Simulation summary

tetragonal AlBSb2 (I-42d) was studied in GGA-PBEsol, where its V/N equals 24.6 A^3/atom. W_Ge in rhombohedral GeAs2Te4 (R-3m) (substituted fraction x = 1/4) was studied in r2SCAN+rVV10 (remark: doubtful), where its ΔE_sub equals 1.86 eV. Within r2SCAN+SOC, the (110) surface of orthorhombic La2Rh2Ga (Cmce) (10.1 Å slab) is found to have an electronic density of states near the Fermi level (within about 0.2 eV) of 0.855 states/eV per atom. A neutral Cd vacancy (site 2 of 2) in Cd3ZnO4 (Cmmm) (32-atom cell) was studied in GGA-PBEsol (remark: doubtful), where its total spin moment per cell equals 0.202 Bohr magnetons and its largest atomic spin magnetic moment equals 0.023 Bohr magnetons. Ge_Bi in trigonal SrBi2O6 (P-31m) (substituted fraction x = 1/6) was studied in MACE-MPA-0 (machine-learned potential), where its ΔE_sub equals -1.35 eV. Sb substituting for Si (site 1 of 2) in NbMoSi2C4 (P3m1) (1 in 8) was studied in LDA (remark: doubtful: it includes the strain energy of another functional's geometry), where its ΔE_sub equals 2.81 eV. Within r²SCAN, the (11-20) surface of rhombohedral RuCo3Cu (R3m) (6.3 Å slab) is found to have a workfunction of 4.50 eV. trigonal Hf9TaNb2O3 (P-3m1) was studied in HSE, where its calculated energy band gap equals 0.00 eV. monoclinic HfZrW2C4 (C2/m) was studied in r²SCAN, where its E_f equals -0.55 eV atom⁻¹. Within HSE, the (100) surface of monoclinic SrLaAgSe3 (P2_1/m) (7.6 Å slab) is found to have an ionization potential (IP) of 5.31 eV. Within r²SCAN, a neutral Pt vacancy (site 1 of 3) in Sr2Pt4Zn3Ga (P-4m2) (30-atom cell) is found to have an electronic density of states near the Fermi level (within about 0.4 eV) of 0.348 states/eV per atom. Within LDA, the (111) surface of cubic Ca2RuH6 (Fm-3m) (8.2 Å slab) is found to have an ionization potential (IP) of 4.06 eV. A neutral S-on-Cd antisite (next to 1 S and 3 Se) in Cd5ZnS2Se4 (P31m) (36-atom cell, from the pure elements) was studied in GGA-PBEsol, where its formation enthalpy equals 3.29 eV. Ti2TaMoPt4Al8 (Fmm2) was studied in EAM (force field), where its maximum zone-centre vibrational frequency of the computational cell equals 316.4 1/cm and its alloy formation enthalpy from the Pmm2 parent compounds TiMoPt2Al4 and TiTaPt2Al4 equals -2.043 meV/atom. Within TM, cubic Mg4SnGeO8 (F-43m) is found to have an average electron effective mass of 0.30 m_0. Within LDA, the (11-20) surface of delafossite ScAgO2 (8.0 Å slab) is found to have a CBM depth below vacuum of 3.01 eV. Within r²SCAN, neutral Au_Ga in tetragonal Ba5Au2Ga (I4/mcm) (vs. pure elements, 32 atoms/cell) is found to have a formation enthalpy of -0.70 eV. The (010) surface of Sn5HgSe6 (C2/m) (18.8 Å film) was studied in GGA-PBEsol, where its electronic density of states near the Fermi level (within about 0.2 eV) equals 0.240 states/eV per atom. Within GGA-PBEsol, neutral Sb_Ti in tetragonal Sc2Ti2BiSb (I4mm) (vs. pure elements, 30 atoms/cell) is found to have a formation enthalpy of 0.57 eV. The (010) surface of monoclinic ScNb2O6 (P2_1/c) (9.5 Å slab) was studied in GGA-PBEsol, where its E_surf equals 0.96 J/m². Si_Ga (site 2 of 3) in monoclinic InGaN2 (Pm) (substituted fraction x = 1/6) was studied in SevenNet-0 (machine-learned potential), where its ΔE_sub equals -1.37 eV. fluorite-type PtSn2 was studied in r2SCAN-L (remark: doubtful), where its electronic density of states near the Fermi level (within about 0.4 eV) equals 0.426 states/eV per atom. tetragonal TiZnBi (I4/mmm) was studied in GGA-PBEsol, where its C33 equals 130.3 GPa, its C44 equals 43.26 GPa, its Hill-averaged Poisson ratio equals 0.258, its longitudinal sound speed in the polycrystalline material equals 3.843 km s⁻¹, its polycrystalline shear wave velocity equals 2.193 km s⁻¹ and its Debye temperature from elastic wave velocities equals 268.2 K. Within N12, triclinic Ba8Zn3HgAs2P6 (P1) (remark: doubtful: it includes the strain energy of another functional's geometry) is found to have an E_f of -0.76 eV atom⁻¹.